First-principles data

compound & symmetry & functional & remark & result \\
\hline
Sr2Mn3O8 & C2/m & r²SCAN+U & - & average electron effective mass 3.90 m_e \\
Ca$_{2}$Zn$_{5}$Al & No. 63 & r²SCAN & - & interband ε$_{2}$ at 3 eV 8.3; interband ε$_{2}$ at 5 eV 4.4 \\
UVO5 & Pbcm & r²SCAN+U & - & average Bader volume of U 14.9 Å^3; average Bader volume of V 6.6 Å^3; average Bader volume of O 14.2 Å^3 \\
CsAgBi2O4 & C2/m & r²SCAN+rVV10 & - & theoretical energy gap 2.2 eV \\
Sc4Pd15In & P4/mmm & r²SCAN & - & interband ε$_{2}$ at 3 eV 12; interband ε$_{2}$ at 5 eV 7.0 \\
BiSb$_{7}$ & No. 6 & r²SCAN+rVV10 & - & G-modulus 24.8 GPa; modulus of elasticity 61.4 GPa; Poisson's ratio (μ) 0.23; density 7.02 g/cm³; bulk modulus (K) 34.6 GPa; elastic anisotropy (universal index) 2.9 \\
BaScB$_{12}$ & No. 225 & r²SCAN & - & unscreened plasma frequency 3.24 eV; r.m.s. Fermi speed 6.31 ×10⁵ m/s; bulk resistivity × electron mean free path 29.9 ×10⁻¹⁶ Ω m² \\
Cu$_{2}$CdSiTe$_{2}$Se$_{2}$ & No. 42 & r²SCAN+rVV10 & - & ratio of bulk modulus to shear modulus 2.59; longitudinal speed of sound 4.06 km s⁻¹; shear sound velocity 2.05 km s⁻¹; average acoustic velocity 2.30 km s⁻¹; θ$_{Debye}$ 235 K; theoretical minimum κ$_{L}$ 0.53 W m⁻¹ K⁻¹ \\
WSeS & No. 187 & r²SCAN+rVV10 shifted to the HSE06 gap & - & long-wavelength index of refraction 3.41; electronic contribution to the dielectric constant 11.6; real part of the complex refractive index at 589 nm 4.13; birefringence Δn at long wavelengths 0.697; 589 nm birefringence 1.373; threshold energy for direct absorption of 1 per micrometer 1.99 eV \\
Tl2Cu2ThTe4 & C2/m & r²SCAN+rVV10 & - & E$_{form}$ -0.6 eV per atom \\
TiTa$_{2}$AlC$_{2}$ & No. 194 & r²SCAN & - & G-modulus 153 GPa; modulus of elasticity 371 GPa; Poisson's ratio (μ) 0.21; density 9.88 g/cm³; bulk modulus (K) 216 GPa; elastic anisotropy (universal index) 0.05 \\
CsPbDyI6 & P312 & r²SCAN+rVV10 shifted to the HSE06 gap & - & refractive index at 589 nm (E ⊥ c) 2.13; refractive index at 589 nm for light polarized along c 2.07 \\
Tl$_{2}$GaTiCl$_{6}$ & No. 2 & r²SCAN+U+rVV10 & - & thallium electric field gradient (V$_{zz}$) 3.50 ×10²¹ V/m²; EFG asymmetry parameter η at the Tl site 0.11; gallium electric field gradient (V$_{zz}$) 1.32 ×10²¹ V/m²; EFG asymmetry parameter η at the Ga site 0.12; modulus of the gallium nuclear quadrupole coupling e²Qq/h 5.44 MHz; maximum gallium nuclear quadrupole resonance (NQR) frequency 2.73 MHz \\
TaV2Mo6 & P-1 & r²SCAN & - & N_5d(E$_{F}$) of Ta in states/(eV·Ta atom) 0.37; N_3d(E$_{F}$) of V in states/(eV·V atom) 0.67; N_4d(E$_{F}$) of Mo in states/(eV·Mo atom) 0.38 \\
CaNiAsH$_{2}$ & No. 194 & r²SCAN & - & d$_{NN}$(Ni–H) 1.55 Å; d$_{NN}$(Ni–As) 2.36 Å; d$_{NN}$(Ca–H) 2.41 Å \\
MgRu$_{2}$Si & No. 63 & r²SCAN & - & G-modulus 78.9 GPa; modulus of elasticity 204 GPa; Poisson's ratio (μ) 0.29; density 7.46 g/cm³; bulk modulus (K) 158 GPa; elastic anisotropy (universal index) 1.2 \\
Zr2GaP & Cmcm & r²SCAN & - & bulk modulus K 129 GPa \\
Tl$_{3}$Sc$_{2}$CrS$_{6}$ & No. 12 & r²SCAN & - & AFM ordering temperature (T$_{N}$) 11 K; T$_{MFA}$ 15 K; Weiss constant θ 2.9 K; total magnon bandwidth W$_{mag}$ 4.1 meV \\
HfCuAu & I4mm & r²SCAN & metallic, and in good metals electrons carry most of the heat & ratio of bulk modulus to shear modulus 3.71; longitudinal speed of sound 3.86 km s⁻¹; shear sound velocity 1.72 km s⁻¹; average acoustic velocity 1.94 km s⁻¹; θ$_{Debye}$ 226 K; theoretical minimum κ$_{L}$ 0.62 W m⁻¹ K⁻¹ \\
SrPtN & No. 123 & r²SCAN & - & interband ε$_{2}$ at 0.5 eV 6.0; interband ε$_{2}$ at 0.75 eV 1.6; interband ε$_{2}$ at 1 eV 3.0; interband ε$_{2}$ at 1.25 eV 3.7; interband ε$_{2}$ at 1.5 eV 2.6; interband ε$_{2}$ at 2 eV 1.9 \\
Co$_{2}$Ni$_{8}$Zn & No. 12 & r²SCAN & - & cobalt electric field gradient (V$_{zz}$) 1.67 ×10²¹ V/m²; EFG asymmetry parameter η at the Co site 0.86; modulus of the cobalt nuclear quadrupole coupling e²Qq/h 17.0 MHz; maximum cobalt nuclear quadrupole resonance (NQR) frequency 3.35 MHz; zinc electric field gradient (V$_{zz}$) -0.13 ×10²¹ V/m²; EFG asymmetry parameter η at the Zn site 0.56 \\
BaSr$_{2}$In$_{2}$Sb$_{4}$ & No. 12 & r²SCAN+rVV10 & - & number of electrons in occupied 5p states per Ba atom 6.0; normalized first moment of the occupied Ba 5p projected density of states about E$_{F}$ -13.79 eV; number of electrons in occupied 5s states per In atom 1.3; normalized first moment of the occupied In 5s projected density of states about E$_{F}$ -5.84 eV; number of electrons in occupied 5p states per In atom 1.9; number of electrons in occupied 5s states per Sb atom 1.7 \\
Mg$_{8}$Ag & No. 139 & r²SCAN & - & interband ε$_{2}$ at 0.5 eV 48; interband ε$_{2}$ at 0.75 eV 67; interband ε$_{2}$ at 1 eV 62; interband ε$_{2}$ at 1.25 eV 41; interband ε$_{2}$ at 1.5 eV 33; interband ε$_{2}$ at 2 eV 10 \\
NiTiAsO$_{6}$ & No. 163 & r²SCAN+U & - & splitting between the top valence band and the next same-spin band 0.21 eV \\